a-GaZnO (Ga:Zn = 2:1), O atom (neighbours Ga at 1.89 Å (which has 3 O), Ga at 1.89 Å (4 O), Zn at 1.95 Å (4 O); 3.06 Å from the defect) at an O vacancy (charge 0; the missing O was bonded to 3 Ga; nearest metals Ga at 1.3 Å, Ga at 1.8 Å, Ga at 2.9 Å, Zn at 3.4 Å and Ga at 3.5 Å) | LAK ΔSCF on r2SCAN geometries (remark: not checked against measurements; a learned potential made the glass; includes a lasting rearrangement of the glass) | core-electron binding energy shift ΔCEBE of O 1s from the O mean in the defect-free film: -0.48 eV
amorphous mixed oxide of indium, gallium and zinc in the atomic proportions 1:1:2, O atom (neighbours Zn at 1.96 Å (which has 4 O), Ga at 2.03 Å (5 O), In at 2.11 Å (6 O), In at 2.29 Å (5 O); 2.42 Å from the defect) at interstitial H (charge -1; as H on metal; nearest metals Ga at 1.7 Å, Zn at 2.2 Å, In at 2.2 Å, Zn at 2.8 Å and In at 3.1 Å) | HSE06 ΔSCF on r2SCAN geometries (remark: not checked against measurements; a learned potential made the glass; usually not the lowest form at this charge; without the cell's charged background, about 0.2 eV higher per unit of positive charge) | core-electron binding energy shift ΔCEBE of O 1s from the O mean in the defect-free film: -0.57 eV
amorphous Al2O3 on amorphous SiO2, O atom (bonded to 2 Si at 1.55 to 1.68 Å with an angle of 146°; 2.4 Å from the defect's centre; 6.4 Å into the amorphous SiO2 from the other interface) at an O vacancy (charge +2; 5.9 Å into the amorphous SiO2 from the interface) in a stack | HSE06 ΔSCF (remark: atoms' shifts narrowly missed their lab check; one small model of the interface; includes this model's interface dipole) | O 1s core-electron binding energy shift (ΔCEBE), zeroed at the interior average of the amorphous Al2O3 film without the defect: 4.02 eV
amorphous Al2O3 on amorphous In3GaZn2O8, O atom (bonded to 3 Al at 1.77 to 1.97 Å; 2.8 Å from the defect's centre; 2.6 Å into the amorphous Al2O3 from the interface) at an O vacancy (charge 0; 4.2 Å into the amorphous Al2O3 from the interface) in a stack | HSE06 ΔSCF (remark: atoms' shifts narrowly missed their lab check; one small model of the interface) | O 1s core-electron binding energy shift (ΔCEBE), zeroed at the interior average of the amorphous Al2O3 film without the defect: 0.05 eV
monoclinic HfO2 (P21/c), Lu on Hf's site next to interstitial Cu, charge -2, atom: O with 1 Cu at 2.07 Å, 2 Hf at 2.08 to 2.10 Å, 1 Lu at 2.20 Å and 1 O at 2.52 Å, 2.1 Å from the defect | HSE06 ΔSCF on r2SCAN geometries (remark: such values missed their lab check) | O 1s XPS chemical shift vs. the equivalent site in the defect-free crystal: -0.95 eV | ΔE_B(O 1s) relative to the perfect-crystal O site average: -1.21 eV
amorphous Al2O3 film on amorphous InGaZn4O7, O atom (bonded to 3 Al at 1.81 to 1.87 Å; 2.6 Å from the defect's centre; 1.5 Å into the amorphous Al2O3 from the interface) at an O vacancy with added F (charge +1; 1.0 Å into the amorphous InGaZn4O7 from the interface) in a stack | r2SCAN ΔSCF on HSE06 geometries (remark: atoms' shifts narrowly missed their lab check; one small model of the interface; includes a wider rearrangement of the stack) | XPS binding-energy shift of O 1s from the same atom's defect-free value: 1.18 eV
α-Al2O3, Hf incorporated on the Al sublattice paired with Si incorporated on the Al sublattice, charge 0, atom: O with 1 Si at 1.72 Å and 3 Al at 1.89 to 2.13 Å, 1.7 Å from the defect | PBEsol ΔSCF on r2SCAN geometries (remark: such values missed their lab check) | O 1s core-level binding energy shift from the defect-free crystal: 0.53 eV
α-cristobalite SiO2(101) with 4.9 Si-H sites per nm², O atom (in OH; bonded to H, and to Si of the surface; accepting an H bond from O) of reacted O3 (split into OH (with H from the slab, on Si) and HO2 (with H from the slab, on Si)), adsorbed at an areal density of 0.61/nm² | r2SCAN ΔSCF on r2SCAN+rVV10 geometries (remark: not checked against measurements; other products may be lower) | ΔBE(O 1s) vs. O bonded to O in O3(g): -3.02 eV | O 1s initial-state shift vs O bound to O in gaseous O3: -2.40 eV | O 1s final-state shift with respect to O bound to O in gas-phase O3: -0.62 eV
amorphous ZrO2 film on amorphous Al2O3, O atom (bonded to 3 Zr at 2.00 to 2.14 Å; 2.8 Å from the defect's centre; 4.2 Å into the amorphous ZrO2 from the interface) at an O vacancy (charge 0; 5.6 Å into the amorphous ZrO2 from the interface) in a stack | r2SCAN ΔSCF on HSE06 geometries (remark: atoms' shifts narrowly missed their lab check; one small model of the interface) | O 1s core-electron binding energy shift (ΔCEBE), zeroed at the interior average of the amorphous ZrO2 film without the defect: -0.37 eV
amorphous In-Zn oxide (In:Zn = 1:2), O atom (neighbours Zn at 1.97 Å (which has 4 O), Zn at 1.99 Å (4 O), Zn at 2.09 Å (4 O), In at 2.16 Å (5 O)), defect-free, quenched sample 4 | LAK ΔSCF on r2SCAN geometries (remark: not checked against measurements; a learned potential made the glass) | core-electron binding energy shift ΔCEBE of O 1s from the O mean in the defect-free film: 0.15 eV
a-GaZnO (Ga:Zn = 5:1), O atom (neighbours Ga at 1.87 Å (which has 5 O), Ga at 1.95 Å (6 O), Ga at 1.98 Å (5 O), Ga at 2.34 Å (4 O); 3.74 Å from the defect) at an O vacancy (charge 0; the missing O was bonded to 3 Ga; nearest metals Ga at 1.5 Å, Ga at 1.6 Å, Ga at 2.2 Å, Ga at 3.1 Å and Zn at 3.5 Å) | r2SCAN ΔSCF (remark: not checked against measurements; a learned potential made the glass) | core-electron binding energy shift ΔCEBE of O 1s from the O mean in the defect-free film: -0.19 eV
a-GaZnO (Ga:Zn = 1:2), O atom (of a hydroxyl; neighbours Ga at 1.91 Å (which has 4 O), Zn at 2.06 Å (4 O), Zn at 2.15 Å (4 O); H at 0.980 Å; 0.98 Å from the defect) at interstitial H (charge -1; as a hydroxyl; nearest metals Ga at 2.4 Å, Zn at 2.4 Å, Zn at 2.5 Å, Zn at 2.6 Å and Zn at 2.7 Å) | r2SCAN ΔSCF (remark: a learned potential made the glass; metals trap two of the electrons, and in HSE06 such forms are almost never as stable as charge +1; without the cell's charged background, about 0.2 eV higher per unit of positive charge) | core-electron binding energy shift ΔCEBE of O 1s from the O mean in the defect-free film: 1.87 eV
SiO2 on InGaZnO4 (both amorphous, model 2), O atom (bonded to 1 Al at 1.76 Å and 2 Zn at 1.91 to 1.95 Å; bonded to the added Al; 5.5 Å into the amorphous InGaZnO4 from the other interface) at Al on Ga's site with added H (charge +1; 6.3 Å into the amorphous InGaZnO4 from the interface) in a stack | r2SCAN ΔSCF on HSE06 geometries (remark: atoms' shifts narrowly missed their lab check; one small model of the interface; includes a wider rearrangement of the stack) | XPS binding-energy shift of O 1s from the same atom's defect-free value: 0.07 eV
hydroxylated hexagonal La2O3(0001) surface at a coverage of 10.0 OH nm⁻², surface O atom (bonded to 5 La; 3.3 Å below the adsorbate-free surface's top heavy atom; one of 2 alike) beside reacted H2S (split into SH (on La) and H (on O)), adsorbed at an areal density of 0.83/nm² | PBEsol ΔSCF on r2SCAN+rVV10 geometries (remark: its lab check passed, but had no case like this; one of several forms of this termination; the surface is metastable, as it has a lower form; the substrate's O line converged slowly; other products may be lower; a little less sure, as it converged slowly) | E_B(O 1s) − E_B(substrate O 1s): -0.23 eV
clean Co(0001) surface, O atom (bonded to H and C, and to Co of the surface) of intact adsorbed BuOH, adsorbed at an areal density of 1.19/nm² | RPBE ΔSCF on r2SCAN+rVV10 geometries (remark: not checked against measurements) | core-level O 1s binding-energy shift (relative to O bonded to H and C in gaseous BuOH, after adding the adsorbate-free surface's work function): -0.78 eV
amorphous mixed oxide of indium, gallium and zinc in the atomic proportions 2:1:3, O atom (of a hydroxyl; neighbours Zn at 1.97 Å (which has 4 O), Zn at 1.97 Å (4 O), Zn at 2.10 Å (4 O); H at 0.986 Å; 0.99 Å from the defect) at interstitial H (charge +1; as a hydroxyl; nearest metals Zn at 2.4 Å, Zn at 2.5 Å, Zn at 2.6 Å, Ga at 2.9 Å and Zn at 3.2 Å) | HSE06 ΔSCF on r2SCAN geometries (remark: a learned potential made the glass; includes a lasting rearrangement of the glass; without the cell's charged background, about 0.2 eV higher per unit of positive charge) | core-electron binding energy shift ΔCEBE of O 1s from the O mean in the defect-free film: 2.10 eV
o-phase Hf0.5Zr0.5O2(100) on an amorphous SiO2 layer, O atom (bonded to 1 Si at 1.64 Å, 1 Zr at 2.18 Å and 1 Hf at 2.27 Å; 2.9 Å from the defect's centre; 0.1 Å into the orthorhombic Hf0.5Zr0.5O2 from the interface) at an O vacancy with added Cl (charge -1; 0.1 Å into the amorphous SiO2 from the interface) in a stack | HSE06 ΔSCF (remark: atoms' shifts narrowly missed their lab check; one small model of the interface; the alloy is an ordered stand-in; includes a wider rearrangement of the stack; atoms move off their sites) | XPS binding-energy shift of O 1s from the same atom's defect-free value: -2.20 eV
Al2O3/4H-SiC(0001) interface, O atom (bonded to 3 Al at 1.79 to 1.80 Å; 2.0 Å from the defect's centre; 3.0 Å into the amorphous Al2O3 from the interface at the Si face (0001) of 4H-SiC) at interstitial H (charge -1; 2.9 Å into the amorphous Al2O3 from the interface at the Si face (0001) of 4H-SiC) in a stack | PBEsol ΔSCF on HSE06 geometries (remark: atoms' shifts narrowly missed their lab check; one small model of the interface; includes a wider rearrangement of the stack) | O 1s core-electron binding energy shift (ΔCEBE), zeroed at the interior average of the amorphous Al2O3 film without the defect: -2.19 eV | initial-state term of the O 1s XPS chemical shift, measured from the mean peak position within the amorphous Al2O3 layer of the model without the defect: -2.16 eV | screening contribution to the O 1s binding-energy shift with respect to the average inside the a-Al2O3 without the defect: -0.03 eV
amorphous HfO2 film on amorphous In3GaZn2O8, O atom (bonded to 1 H at 0.97 Å, 2 Hf at 2.16 to 2.27 Å and 1 Zn at 2.19 Å; bonded to the added H; 1.0 Å into the amorphous HfO2 from the interface) at an O vacancy with added 2 H (charge +4; 0.7 Å into the amorphous HfO2 from the interface) in a stack | HSE06 ΔSCF (remark: atoms' shifts narrowly missed their lab check; one small model of the interface; includes a wider rearrangement of the stack; the passivant doesn't stay bonded at the defect) | O 1s core-electron binding energy shift (ΔCEBE), zeroed at the interior average of the amorphous HfO2 film without the defect: 2.19 eV
amorphous In-Ga oxide (In:Ga = 1:1), O atom (neighbours Ga at 1.85 Å (which has 4 O), In at 2.10 Å (5 O), In at 2.18 Å (6 O); 3.98 Å from the defect) at an O vacancy (charge +2; the missing O was bonded to 3 Ga; nearest metals Ga at 2.0 Å, Ga at 2.2 Å, Ga at 2.3 Å, Ga at 3.2 Å and In at 3.5 Å) | r2SCAN ΔSCF (remark: not checked against measurements; a learned potential made the glass; without the cell's charged background, about 0.2 eV higher per unit of positive charge) | core-electron binding energy shift ΔCEBE of O 1s from the O mean in the defect-free film: -0.15 eV
amorphous In2O3, O atom (of a hydroxyl; neighbours In at 2.10 Å (which has 6 O), In at 2.27 Å (6 O), In at 2.48 Å (7 O); H at 0.973 Å; 0.97 Å from the defect) at interstitial H (charge +1; as a hydroxyl; nearest metals In at 2.4 Å, In at 2.4 Å, In at 2.5 Å, In at 2.7 Å and In at 3.5 Å) | LAK ΔSCF on r2SCAN geometries (remark: a learned potential made the glass; the structure isn't a minimum in HSE06; without the cell's charged background, about 0.2 eV higher per unit of positive charge) | core-electron binding energy shift ΔCEBE of O 1s from the O mean in the defect-free film: 2.07 eV
hydroxylated wurtzite ZnO(0001), with 5.6 bridging OH per nm², O atom (bonded to H and C, and to Zn of the surface; donating an H bond to O) of intact adsorbed hexafluoroacetylacetone (enol), coverage 0.92 per nm² | r2SCAN ΔSCF on r2SCAN+rVV10 geometries (remark: not checked against measurements; the slab has an unscreened polarization field; a bond of the surface opens) | O 1s binding energy shift referenced to the O bonded to H and C in gas-phase Hhfac: -4.45 eV | initial-state part of the O 1s shift (relative to O bonded to H and C in gaseous Hhfac): -2.82 eV | final-state (screening) part of the O 1s shift (relative to O bonded to H and C in gaseous Hhfac): -1.63 eV
a-InZnO (In:Zn = 1:1), O atom (of those within 4 Å) whose 1s level changes most at interstitial H (charge -1) | LAK ΔSCF on r2SCAN geometries (remark: not checked against measurements; a learned potential made the glass; without the cell's charged background, about 0.2 eV higher per unit of positive charge; some sites may ionize in a larger cell; some sites aren't minima in HSE06; some sites include a lasting rearrangement of the glass; most sites probably have a lower form) | ΔE_B(O 1s) averaged over the 7 sites with a first coordination shell of 1 In and 3 Zn, measured from the mean O value in the film without defects: -0.07 eV
amorphous Ga-Zn oxide (Ga:Zn = 1:5), O atom (of a hydroxyl; neighbours Zn at 2.02 Å (which has 4 O), Zn at 2.10 Å (4 O), Zn at 2.10 Å (4 O); H at 0.968 Å; 0.97 Å from the defect) at an O vacancy holding two H (charge +2; as one H on metal and a hydroxyl; the missing O was bonded to 1 Ga and 3 Zn; nearest metals Ga at 1.8 Å, Zn at 1.9 Å, Zn at 2.5 Å, Ga at 3.2 Å and Zn at 3.2 Å) | r2SCAN ΔSCF (remark: a learned potential made the glass; without the cell's charged background, about 0.2 eV higher per unit of positive charge) | core-electron binding energy shift ΔCEBE of O 1s from the O mean in the defect-free film: 2.13 eV
Si4O5N2 on (001) silicon, added O atom (bonded to 2 Si at 1.58 to 1.78 Å with an angle of 127°; 3.3 Å into the amorphous Si4O5N2 from the interface) at a Si dangling bond (backed by two N and one O) with added O (charge -1; 2.7 Å into the amorphous Si4O5N2 from the interface) in a stack | HSE06 ΔSCF (remark: atoms' shifts narrowly missed their lab check; one small model of the interface) | O 1s core-electron binding energy shift (ΔCEBE), zeroed at the interior average of the amorphous Si4O5N2 film without the defect: -2.31 eV
m-phase HfO2(001) film between TiN(111) contacts, added O atom (bonded to 1 Hf at 1.97 Å and 3 Ti at 2.01 to 2.09 Å; 0.9 Å outside the electrode's outer plane) at interstitial O (0.9 Å outside the electrode's outer plane) in a stack | PBEsol ΔSCF on r2SCAN geometries (remark: atoms' shifts narrowly missed their lab check; one small model of the interface; the shift's zero is unsure by a few tenths of an eV) | ΔBE(O 1s) vs. the defect-free m-HfO2(001) mean at 3–5.5 Å from the metal: -0.24 eV | O 1s core-level shift in the initial-state approximation, referenced to the average over sites 3–5.5 Å from the metal in defect-free m-HfO2(001): 0.02 eV | final-state part of the O 1s CLS vs. the mean line in pristine m-HfO2(001) at 3–5.5 Å from the metal: -0.26 eV
melt-quenched amorphous InGaZnO4 (quench rate 3 K/ps), O atom (of a hydroxyl; neighbours Ga at 1.94 Å (which has 5 O), In at 2.29 Å (6 O), In at 2.62 Å (6 O); H at 0.972 Å; 0.97 Å from the defect) at interstitial H (charge +1; as a hydroxyl; nearest metals Ga at 2.5 Å, In at 2.7 Å, Ga at 2.9 Å, In at 3.1 Å and Zn at 3.1 Å) | LAK ΔSCF on r2SCAN geometries (remark: a learned potential made the glass; without the cell's charged background, about 0.2 eV higher per unit of positive charge) | core-electron binding energy shift ΔCEBE of O 1s from the O mean in the defect-free film: 1.52 eV
model 4 of a 4H-SiC slab with SiO2-covered polar surfaces, O atom (bonded to 1 H at 0.97 Å and 2 Si at 1.76 to 1.87 Å; bonded to the added H; 1.0 Å into the amorphous SiO2 from the interface at the Si face (0001) of 4H-SiC) at a regular C-C bond with added 2 H (charge +2; 0.1 Å into the 4H-SiC from the interface at the Si face (0001) of 4H-SiC) in a stack | HSE06 ΔSCF (remark: atoms' shifts narrowly missed their lab check; one small model of the interface; a bond of the stack has broken; the named bond stays whole, and another breaks) | O 1s core-electron binding energy shift (ΔCEBE), zeroed at the interior average of the amorphous SiO2 film without the defect: 3.36 eV
clean MgO(100), O atom (bonded to C and Al, and to Mg of the surface) of intact adsorbed AlMe2(OiPr), adsorbed at an areal density of 0.71/nm² | PBEsol ΔSCF on r2SCAN+rVV10 geometries (remark: not checked against measurements) | O 1s binding energy shift relative to O bonded to C and Al in gas-phase AlMe2(OiPr): -1.17 eV
overlayer of Al2O3 on (001)-oriented In0.5Ga0.5As terminated by arsenic atoms, O atom (bonded to 3 Al at 1.84 to 1.89 Å; 2.5 Å from the defect's centre; 3.4 Å into the amorphous Al2O3 from the interface) at an O vacancy (charge 0; 1.0 Å into the amorphous Al2O3 from the interface) in a stack | HSE06 ΔSCF (remark: atoms' shifts narrowly missed their lab check; one small model of the interface; the alloy is an ordered stand-in; includes a wider rearrangement of the stack) | XPS binding-energy shift of O 1s from the same atom's defect-free value: -0.23 eV
a-InZnO (In:Zn = 2:1), O atom (neighbours Zn at 2.00 Å (which has 4 O), In at 2.19 Å (6 O), In at 2.27 Å (6 O), In at 2.28 Å (6 O)), quenched sample no. 6, free of defects | r2SCAN ΔSCF (remark: not checked against measurements; a learned potential made the glass) | core-electron binding energy shift ΔCEBE of O 1s from the O mean in the defect-free film: 0.12 eV
amorphous mixed oxide of indium, gallium and zinc in the atomic proportions 3:1:1, O atom (neighbours Ga at 1.91 Å (which has 4 O), In at 2.08 Å (4 O), In at 2.22 Å (5 O), In at 2.38 Å (6 O); 2.84 Å from the defect) at an O vacancy holding one H (charge +1; as H on metal; the missing O was bonded to 4 In; nearest metals In at 2.1 Å, In at 2.2 Å, In at 2.6 Å, In at 2.6 Å and In at 3.7 Å) | r2SCAN ΔSCF (remark: not checked against measurements; a learned potential made the glass; without the cell's charged background, about 0.2 eV higher per unit of positive charge) | core-electron binding energy shift ΔCEBE of O 1s from the O mean in the defect-free film: 0.83 eV